ωB97M-V/C-PCM//B3LYP-D4 run on oxidative attack of HO₂⁻ on the Si–Si bond of the Si(SiH₃)F₂–SiH₃ cluster model of Si in water, +1 explicit H2O, [etchant] = 1 M, multi-step oxidation mechanism (remark: this method missed its lab check; with so few waters the separated reactants lie too high, so the etchant seems too reactive) finished: Gibbs energy of the fourth transition state relative to the separated reactants (2 Si-O bonds form, Si-Si breaks, O-O breaks and H transfer, 25 °C) = -48.5 kJ/mol, product-complex free energy at 25 °C, referenced to the free reactants = -632.8 kJ mol⁻¹
LC-ωPBE-D3(BJ)/SMD//B3LYP-D4 run on the aqueous cleavage of the Zr-O bond of Zr(OH)3-OZr(OH)3 (a cluster model of ZrO2) by H2SO4, 3 further explicit waters, etchant at 1 mol/L, its parts already together, a path on which the metal first binds the new group (remark: this method missed its lab check; includes the metal's uptake of water; the metal may hold too few waters; forms with a further bridge, which can be much lower, were left out) finished: Gibbs free energy of the fourth transition state (Zr-O bond cleavage) relative to the separated reactants at 25 °C = -108.3 kJ mol⁻¹
r2SCAN-D4/SMD//B3LYP-D4 run on the aqueous cleavage of the Si-O bond of SiF3-OSiH3 (a cluster model of SiO2) by H3PO4, 4 further explicit waters, etchant at 1 mol/L, associative path (remark: this method missed its lab check) finished: ΔG(TS4) vs. separated reactants (H transfer, 25 °C) = 22.3 kJ mol⁻¹, Gibbs free energy of the fourth intermediate (adduct) relative to the separated reactants at 25 °C = 15.1 kJ mol⁻¹, ΔG of TS5 (Si–O cleavage) vs. separated reactants at 25 °C = 37.1 kJ mol⁻¹, product-complex free energy at 25 °C, referenced to the free reactants = 22.2 kJ mol⁻¹
PBE0-D3(BJ)/SMD//B3LYP-D4 run on F⁻-induced Si–Si bond scission in the silicon model cluster SiF₃–Si(OH)₃ in water, 3 extra explicit H2O, [etchant] = 1 M, associative pathway (remark: this method missed its lab check) finished: Gibbs energy of the fourth transition state relative to the separated reactants, Si-O forms and H transfer, 25 °C = 69.6 kJ mol⁻¹, Gibbs energy of the fourth intermediate relative to the separated reactants, with the bond broken and a new group on the center, 25 °C = 34.5 kJ mol⁻¹, G(TS5) − G(separated reactants) at 25 °C for the step with 2 H transfers = 38.2 kJ mol⁻¹, product-complex free energy at 25 °C, referenced to the free reactants = -143.0 kJ mol⁻¹
ωB97M-V/C-PCM//B3LYP-D4 run on HF attack on a Si(OH)₂F-OSi(OH)₃ cluster representing SiO₂ with Si–O bond rupture in aqueous medium, cluster-continuum, 1 added explicit waters, etchant at 1 M, addition–elimination via an adduct (remark: this method missed its lab check) finished: Gibbs free energy of the fourth transition state (Si-O bond cleavage) relative to the separated reactants at 25 °C = 33.9 kJ mol⁻¹, product-complex free energy at 25 °C, referenced to the free reactants = 13.8 kJ mol⁻¹
ωB97M-V/C-PCM//B3LYP-D4 run on the aqueous cleavage of the W-O bond of WO2(OH)-OWO2OH (a cluster model of WO3) by H3PO4, 4 further explicit waters, etchant at 1 mol/L, a path on which the metal first binds the new group (remark: this method missed its lab check; includes the metal's uptake of water; the metal may hold too few waters; forms with a further bridge, which can be much lower, were left out) finished: Gibbs free energy of the fourth transition state (W-O bond cleavage) relative to the separated reactants at 25 °C = -24.2 kJ mol⁻¹, product-complex free energy at 25 °C, referenced to the free reactants = -70.6 kJ mol⁻¹
ωB97M-V/SMD//B3LYP-D4 run on the aqueous cleavage of the Hf-O bond of HfF3-OHf(OH)3 (a cluster model of HfO2) by H2O2 (keeping its O-O bond), 3 further explicit waters, etchant at 1 mol/L, a path on which the metal first binds the new group (remark: this method missed its lab check; includes the metal's uptake of water; the metal may hold too few waters; forms with a further bridge, which can be much lower, were left out) finished: Gibbs free energy of the fourth transition state (Hf-O bond cleavage) relative to the separated reactants at 25 °C = -81.5 kJ mol⁻¹, product-complex free energy at 25 °C, referenced to the free reactants = -106.1 kJ mol⁻¹
LC-ωPBE-D3(BJ)/SMD//B3LYP-D4 run on H₃PO₄ attack on an AlCl₂(H₂O)-PH₂ cluster representing AlP with Al–P bond rupture in aqueous medium, extra explicit waters: 3, etchant: 1 M, path: new group binds to the metal first (remark: this method missed its lab check; no saddle was found, so a constrained structure stands in for it; in ωB97M-V/SMD it lies below a neighboring minimum, so is no barrier from that side; includes the metal's uptake of water; the metal may hold too few waters) finished: Gibbs free energy of the fourth transition state (Al-P bond cleavage) relative to the separated reactants at 25 °C = -95.3 kJ mol⁻¹
r2SCAN-D4/SMD//B3LYP-D4 run on F⁻-assisted aqueous-phase H₂O₂ oxidation of Si-H in SiF₃-H, 3 additional explicit water molecules, 1 M preassociated etchant, stepwise oxidation (remark: this method missed its lab check) finished: Gibbs energy of the fourth transition state relative to the separated reactants, Si-F forms and H transfer, 25 °C = 12.4 kJ mol⁻¹, Gibbs free energy of the fourth intermediate (adduct) relative to the separated reactants at 25 °C = -1.2 kJ mol⁻¹, Gibbs energy of the fifth transition state relative to the separated reactants (H-O forms, Si-H breaks and O-O breaks, 25 °C) = -0.7 kJ/mol, product-complex free energy at 25 °C, referenced to the free reactants = -483.0 kJ mol⁻¹
DLPNO-CCSD(T)/CBS//B3LYP-D4 plus ωB97M-V/SMD solvation run on aqueous H₂O₂ oxidation of the Si–H bond of SiH(NH₂)₂–H as a molecular model of hydrogen-rich nitride or polysilazane, 1 M etchant, +3 explicit H2O, multi-step oxidation (remark: this method missed its lab check) finished: ΔG(TS4) vs. separated reactants (3 H transfers, 25 °C) = 43.3 kJ mol⁻¹, Gibbs free energy of the fourth intermediate (adduct) relative to the separated reactants at 25 °C = -33.8 kJ mol⁻¹, Gibbs energy of the fifth transition state relative to the separated reactants (H-O forms, Si-H breaks and O-O breaks, 25 °C) = 13.2 kJ/mol, product-complex free energy at 25 °C, referenced to the free reactants = -479.3 kJ mol⁻¹
LC-ωPBE-D3(BJ)/SMD//B3LYP-D4 run on the aqueous cleavage of the Si-O bond of SiF3-OAl(OH)3⁻ (a cluster model of a silicate of Al) by HF, 3 further explicit waters, etchant at 1 mol/L, associative path (remark: this method missed its lab check; in ωB97M-V/SMD it lies below a neighboring minimum, so is no barrier from that side; includes the metal's uptake of water; the metal may hold too few waters; forms with a further bridge, which can be much lower, were left out) finished: ΔG(TS4) vs. separated reactants (H transfer, 25 °C) = -10.1 kJ mol⁻¹
ωB97M-V/SMD//B3LYP-D4 run on aqueous-phase rupture of the Ge–N linkage in GeF₃-NH₂, a molecular model of surface-oxidised germanium nitride, by HF together with H₃O⁺, reactants plus 3 explicit H2O, preformed etchant complex conc. 1 M, associative mechanism (remark: this method missed its lab check) finished: G_rel of TS4 (Ge-N scission, H transfer, T = 25 °C, isolated reactants as zero) = 4.7 kJ mol⁻¹, product-complex free energy at 25 °C, referenced to the free reactants = -118.9 kJ mol⁻¹
ωB97M-V/C-PCM//B3LYP-D4 run on the aqueous cleavage of the Si-O bond of Si(OSiH3)3-OH (a cluster model of SiO2) by water (helped by H2PO4⁻), 3 further explicit waters, etchant at 1 mol/L, associative path (remark: this method missed its lab check) finished: Gibbs free energy of the fourth transition state (Si-O bond cleavage) relative to the separated reactants at 25 °C = 51.5 kJ mol⁻¹, product-complex free energy at 25 °C, referenced to the free reactants = 21.2 kJ mol⁻¹
ωB97M-V/C-PCM//B3LYP-D4 run on wet etching of the Si-B bond of SiF₃-BH₃⁻ by OH⁻ (cluster model of B-doped silicon), 3 extra explicit H2O, [etchant] = 1 M, associative pathway (remark: this method missed its lab check; in ωB97M-V/SMD it lies below a neighboring minimum, so is no barrier from that side; continuum solvation is poor at so high a charge) finished: Gibbs free energy of the fourth transition state (Si-B bond cleavage) relative to the separated reactants at 25 °C = 4.6 kJ mol⁻¹
ωB97M-V/C-PCM//B3LYP-D4 run on breaking of the Si-O bond in a cluster model of SiO₂, SiF₃-OSi(OH)₃, on reaction with HF₂⁻ in the aqueous phase, 6 extra explicit H2O, [etchant] = 1 M, associative pathway (remark: this method missed its lab check) finished: Gibbs free energy of the fourth transition state (Si-O bond cleavage) relative to the separated reactants at 25 °C = -22.5 kJ mol⁻¹, product-complex free energy at 25 °C, referenced to the free reactants = -43.9 kJ mol⁻¹